First-principles data

At the DFT (r2SCAN) level, the (011̄8) rhombohedral Cr₅Al₂C₃ surface in R3̄m, no. 166 shows a surface energy per unit area of 1.86 J/m2.
According to DFT (r2SCAN), the (101̄) monoclinic LuSc₃Mn₄Si₄ surface in Pm, no. 6 has a surface energy per unit area of 1.65 J/m2.
According to DFT-LDA, the (112) tetragonal Zr₂Ge surface in I4/mcm, no. 140 has a surface energy per unit area of 2.13 J/m2.
According to DFT-LDA, the (111) CsCl-type HfPd surface has a surface energy per unit area of 1.97 J/m2.
According to r2SCAN+rVV10, the (110) CsCl-type SrTe surface in Pm3̄m, no. 221 has a surface energy per unit area of 0.52 J/m2.
According to DFT (r2SCAN), the (100) cubic LiHfAl₆ surface in Fm3̄m, no. 225 has a surface energy per unit area of 1.26 J/m2.
At the DFT (r2SCAN) level, the (010) orthorhombic ordered Ga₀.₂Al₀.₈As surface in Imm2, no. 44 shows a surface energy per unit area of 0.78 J/m2.
According to r2SCAN+U+rVV10, the (103) tetragonal CdNi₂O₄ surface in I4₁/amd, no. 141 has a surface energy per unit area of 1.21 J/m2.
According to DFT (r2SCAN), the (012) monoclinic FeCo₃B₄ surface in Pm, no. 6 has a surface energy per unit area of 2.22 J/m2.
According to DFT (r2SCAN), the (001) orthorhombic Ni₂GaS₃ surface in Pnma, no. 62 has a surface energy per unit area of 0.61 J/m2.
At the r2SCAN+rVV10 level, the (100) monoclinic Hf₄O surface in P2/m, no. 10 shows a surface energy per unit area of 2.22 J/m2.
At the DFT (r2SCAN) level, the (110) cubic VFe surface in Pm3̄m, no. 221 shows a surface energy per unit area of 2.41 J/m2.
At the DFT (r2SCAN) level, the (21-32) surface of SrPt3Cu2 in P6/mmm shows a surface energy per unit area of 1.59 J/m2.
According to DFT (r2SCAN), the (111) tetragonal Au₅InSi surface in P4/mmm, no. 123 has a surface energy per unit area of 0.73 J/m2.
According to r2SCAN+rVV10, the (021) monoclinic Sc₂Ti₂O₇ surface in C2/m, no. 12 has a surface energy per unit area of 1.25 J/m2.
According to r2SCAN+U+rVV10, the (130) orthorhombic GdV₂O₄ surface in Fddd, no. 70 has a surface energy per unit area of 1.78 J/m2.